Simulation summary

We ran rev-vdW-DF2 on Sn_3 cluster on Si(111):H with each top-layer Si atom bonded to one H (lowest-energy isomer identified, without surface reaction) (remark: the same calculation in r2SCAN+rVV10 missed its lab check; rests on an intact structure that is metastable against reacting with the surface; the program warned about an electronic state) and found that its binding energy per atom against free atoms (positive if bound) is 2.13 eV.
When the Al_{C} defect in hexagonal Ti3SiC2 in P63/mmc is calculated with optB86b-vdW on r²SCAN geometries (remark: not checked against measurements), the solution energy (against bulk Al and diamond) is 5.50 eV.
When a top Ti atom (originally bonded to 5 O) carrying 1 Me2amd (the surface has 1 H on its O atoms; Me2amd = N,N'-dimethylacetamidinate) on (110)-oriented rutile TiO2 with a bare surface (simulation cell with a 1.15 nm² cross-section parallel to the surface) is calculated with r²SCAN+rVV10 (remark: sensitive to the slab's thickness), the Bader charge of the Ti atom is 2.34 e, the total Bader charge of the ligands is -0.39 e, the outward displacement of the Ti atom is 0.24 Å, the length of the Ti atom's shortest bond to the surface is 1.93 Å and the number of the Ti atom's remaining bonds to the surface is 5.
When Hf0.5Zr0.5O2:Y,F (antipolar Pbca, Y = 6.25% of cations, F = 3.12% of anions) (stress-free, Hf15Zr15Y2O62F2 SQS supercell, one configuration) is calculated with r²SCAN+rVV10 (remark: not checked against measurements), the shortest edge of the pseudocubic cell is 5.030 Å, the middle edge of the pseudocubic cell is 5.091 Å and the longest edge of the pseudocubic cell is 5.256 Å.
We ran PBE0-D3(BJ) on gaseous Si2H6 and found that its Si-H distance (centre to ligand) is 1.487 Å, its Si-Si distance (centre to ligand) is 2.338 Å and its intrinsic atomic orbital charge on the central Si is 0.30 e.
We ran scalar-relativistic r²SCAN on an isolated pair of neutral He and Ta atoms (lowest electronic state found) and found that its highest occupied orbital energy (2.4 Å apart) is -4.45 eV, its highest occupied orbital energy (2.6 Å apart) is -4.51 eV, its highest occupied orbital energy (2.8 Å apart) is -4.57 eV, its highest occupied orbital energy (3 Å apart) is -4.61 eV and its highest occupied orbital energy (3.25 Å apart) is -4.65 eV.
We ran B2GP-PLYP-D3(BJ)//ωB97X-D3(BJ) on the gas-phase dissociative electron attachment e⁻ + TeMe(NCO) → Te(NCO)⁻ + CH3 (remark: not checked against measurements) and found that its thermochemical threshold energy at 0 K is -0.25 eV.
We ran r2SCAN on the Σ5 (430)/(100)[001] asymmetric tilt grain boundary in fluorite CoSi2 (remark: not checked against measurements) and found that its work of cleaving the perfect crystal on the boundary's planes is 4.70 J/m².
We ran CCSD(T)//PBE0-D3(BJ) on the gas-phase reaction SiMe3Cl + NH3 → SiMe3(NH2) + HCl and found that its reaction enthalpy at 298 K is 54.3 kJ/mol.
We ran transition-state theory on rev-vdW-DF2//r²SCAN+rVV10 on MoO2Cl2 adsorbed on a full inhibitor layer of dichlorodimethylsilane (bound by SiMe2Cl2 → SiC2H6* + 2 Cl*; 2.0 per nm²), less one molecule per cell, on pristine W(110) (cell footprint 1.48 nm²) (remark: not checked against measurements; with estimated vibrations) and found that its Arrhenius activation energy of molecular desorption (400 °C) is 4.28 eV, its log10 of the rate constant of molecular desorption in s⁻¹ (250 °C) is -23.2, its log10 of the rate constant of molecular desorption in s⁻¹ (400 °C) is -14.0 and its log10 of the rate constant of molecular desorption in s⁻¹ (550 °C) is -8.2.
When RuO4 adsorbed on TiN(111), with a full layer of O in the places of the next N, and H on one O in three (0.93 nm² cell, gas at 10 Pa) is calculated with transition-state theory on r²SCAN+rVV10 (remark: not checked against measurements; includes a rearrangement of the surface), the log10 of the equilibrium fractional coverage by the intact molecule, ignoring reactions (250 °C) is 0.0.
We ran RPBE//rev-vdW-DF2 on SiCl2I2* → SiCl2I* + I* on Ni/Si-terminated NiSi(111) and found that its energy of the transition state relative to the gas-phase reactant is 0.50 eV.
We ran scalar-relativistic Hartree-Fock on the gallium–iodine neutral-atom pair in isolation (b = 0 trajectory on the lowest electronic state found, as a function of relative translational energy) (remark: not checked against measurements) and found that its distance of closest approach (at 1 eV) is 1.975 Å, its distance of closest approach (at 3 eV) is 1.878 Å, its distance of closest approach (at 10 eV) is 1.682 Å, its distance of closest approach (at 30 eV) is 1.434 Å, its distance of closest approach (at 100 eV) is 1.138 Å and its distance of closest approach (at 300 eV) is 0.897 Å.
We ran rev-vdW-DF2 on Ni(acac)2 adsorbed on Al/Ni-terminated NiAl(110) precovered with 21.9 Ni per nm² (1.64 nm² cell, acac: acetylacetonate) (remark: this method missed its lab check on clean surfaces; the program warned about an electronic state) and found that its adsorption energy (negative if bound) is -3.12 eV.
When an O atom (neighbours Ga at 1.79 Å (which has 3 O), In at 2.08 Å (5 O), In at 2.21 Å (6 O); 2.58 Å from the defect) at an O vacancy (charge +1; the missing O was bonded to 1 In, 1 Ga and 1 Zn; nearest metals Ga at 1.8 Å, In at 2.1 Å, Zn at 2.7 Å, Zn at 3.0 Å and Ga at 3.4 Å) in amorphous InGaZnO4 is calculated with HSE06 on r²SCAN geometries (remark: a learned potential made the glass; this form is never the stable one in HSE06), the net s spin on the atom (in its PAW sphere) is 0.007 electrons and the net p spin on the atom (in its PAW sphere) is 0.074 electrons.
When HNEtMe adsorbed on bare cubic TaN(100), distorted (molecularly adsorbed at 0.65 per nm²) is calculated with vdW-DF2 (remark: the thin slab distorts; the surface is metastable, as it has a lower form), the shortest bond from adsorbate N to surface Ta is 2.45 Å.
When the reaction BiBr2(g) + e⁻ → BiBr⁻(g) + Br(g) is calculated with PBE0-D3(BJ)//ωB97X-D3(BJ) (remark: not checked against measurements), the thermochemical threshold energy at 0 K is 0.64 eV.
We ran ωB97X-D3(BJ) on the gas-phase reaction CoCp2 + Si(OH)4 → Co(OSi(OH)3)Cp + CpH (second reactant: a molecular model of a silanol, in a model with no Si-H; surface modeled: silica) and found that its reaction entropy at 298 K and 1 bar is 44.2 J/(mol K) and its zero-point contribution to the reaction enthalpy is -0.5 kJ/mol.
We ran PBEsol (partly with r²SCAN force constants) + T-matrix and Boltzmann transport on the Sb_{Ga} defect in zincblende GaAs (charge state +2, free-carrier scattering neglected, defect concentration 1 × 10²⁰ cm⁻³, T = 300 K, RTA) (remark: the same calculation in r2SCAN missed its lab check on dopants that give free carriers; the defect's scattering is probably a little low; the change in the bonds probably reaches beyond the atoms calculated; from a small supercell, whose images affect the defect strongly) and found that its phonon frequency (below which 50% of the heat is carried) is 1.4 THz and its phonon mean free path (below which 50% of the heat is carried) is 230 nm.
When gaseous TaI2 (name: tantalum diiodide) is calculated with ωB97M-V//ωB97X-D3(BJ) (remark: the doublet is spin-contaminated, so the true gap may differ much; a ground state's spin is unsure), the electronic energy of the doublet relative to the quartet is 0.05 eV.
When an O atom (neighbours Ga at 1.86 Å (which has 5 O), Ga at 1.88 Å (6 O), In at 2.07 Å (4 O); 3.52 Å from the defect) at an O vacancy (charge 0; the missing O was bonded to 1 In and 3 Ga; nearest metals In at 1.5 Å, Ga at 1.6 Å, Ga at 2.7 Å, Ga at 2.7 Å and Ga at 3.1 Å) in a-In-Ga-O (cation ratio In:Ga = 1:1) is calculated with LAK with a full core hole on r²SCAN geometries (remark: such values missed their lab check; a learned potential made the glass; includes a lasting rearrangement of the glass), the shift of the onset of the O K-edge absorption (relative to the same atom without the defect) is 0.20 eV and the shift of the centroid of the O K-edge absorption (relative to the same atom without the defect) is 0.15 eV.
We ran r²SCAN+SOC + Boltzmann transport with a constant mean free path on SrTl in Pm-3m (r2SCAN structure) (remark: not checked against measurements) and found that its transverse orbital magnetoresistance Δρ/ρ (averaged over three axes, with field times mean free path at 100 T nm) is 0.64 %, its transverse orbital magnetoresistance Δρ/ρ (averaged over three axes, with field times mean free path at 1000 T nm) is 24 %, its longitudinal orbital magnetoresistance Δρ/ρ (averaged over three axes, with field times mean free path at 100 T nm) is 0.16 % and its longitudinal orbital magnetoresistance Δρ/ρ (averaged over three axes, with field times mean free path at 1000 T nm) is 2.7 %.
When an O atom (bonded to 2 In and 2 Zn at 1.99 to 2.18 Å) in In-Ga-Zn oxide (amorphous, 2:1:1 metal atomic ratio) (pristine structure from quench run 5) is calculated with r2SCAN (remark: such values missed their lab check; a learned potential made the glass), the quadrupole coupling C_Q of ¹⁷O is -1.61 MHz and the field-gradient asymmetry η is 0.54.
When the gas-phase DEA pathway of Ru(CO)2(N2) with Ru(CO)2⁻ as the ionic fragment and N2 as the neutral fragment is calculated with ωB97M-V//ωB97X-D3(BJ) (remark: not checked against measurements), the thermochemical threshold energy at 0 K is -0.41 eV.
When O-precovered Ru(0001) (9.8 O per nm²) with adsorbed RuO4 (1.02 nm² of surface per periodic cell) is calculated with optB88-vdW//rev-vdW-DF2 (remark: the same calculation in rev-vdW-DF2 missed its lab check on clean surfaces), the adsorption energy (negative if bound) is -2.33 eV.
When a Pca2_1 Hf0.5Zr0.5O2 (001) slab in vacuum (6 cation layers) (polar c axis, alternating Hf and Zr planes, 3 H2O adsorbed on each surface per 26 Å² cell, surfaces labeled by the as-cut polarization) is calculated with r²SCAN on r²SCAN+rVV10 geometries (remark: not checked against measurements; the film left that phase as it relaxed, and what it became depends on the search), the excess energy per surface area (mean of both faces, relative to the crystal and free H2O at 0 K) is -0.364 J/m² and the energy relative to the bulk monoclinic (P21/c) phase and free H2O at 0 K is -44.7 meV per cation.
When the reaction C6H6NO2⁺(aq) ⇌ C6H5NO2(aq) + H⁺(aq) (ligand, in any protonation state: picolinate) is calculated with PBE0-D3(BJ)/SMD//B3LYP-D4 with 12 explicit outer waters (remark: the method's mean absolute error on like measurements is 1.6 log units), the pKa at 25 °C is 0.0.
We ran PBEsol on r²SCAN+rVV10 geometries on a free-standing (0001) film of 8 cation layers cut from α (corundum, R-3c) Al2O3 (indexed on a 4.8 × 4.8 × 13.0 Å cell, with 2 H2O taken up on each face per 20 Å² cell) (remark: the same calculation in r2SCAN+rVV10 missed its lab check) and found that its surface energy (mean of both faces, relative to the crystal and free H2O at 0 K) is -0.35 J/m² and its energy change from the bare film (per H2O taken up, negative if favorable) is -1.345 eV.
When an O vacancy near the interface of SiO2 on the (0001) and (000-1) faces of 4H-SiC (SiO2/4H-SiC interface #2 (C-face, (000-1)), 3.8 Å on the amorphous SiO2 side, bonded to 2 Si) is calculated with HSE06 (remark: one site in one model; a metastable level; this method missed its lab check; includes rebonding), the mass-weighted displacement ΔQ between the charge states (+1/0) is 13.6 amu^½ Å.
We ran r²SCAN-D4//ωB97X-D3(BJ) on the vapor-phase elimination of atomic Br from IrBr(CO)2 to give Ir(CO)2 (remark: not checked against measurements; includes a large, rough spin-orbit shift) and found that its bond dissociation energy at 0 K is 3.66 eV.
We ran PBE0-D3(BJ)/SMD//B3LYP-D4 with 12 explicit outer waters on the ligand exchange reaction [VOCl(H2O)4]⁺ + Cl⁻ → [VOCl2(H2O)3] + H2O in water (remark: the same calculation in ωB97M-V/SMD missed its lab check; the method's mean absolute error on like measurements is 2.2 log units) and found that its log10 of the binding constant at 25 °C is -2.4.
When an added fluorine atom in amorphous Ti37Al27C36 (mean of the supercells, without zero-point correction) is calculated with RPBE on rescaled r²SCAN geometries (remark: not checked against measurements; a cell of the glass isn't fully settled; the glass itself settled at a site, which makes this unsure; a site's energy may be too low, if the glass itself settled; a most stable site has a host atom moved to another place, and a lower one may have been missed; for H in metallic glasses such barriers are mostly above the measured ones; a learned potential made the glass), the activation energy of diffusion is 1.40 eV.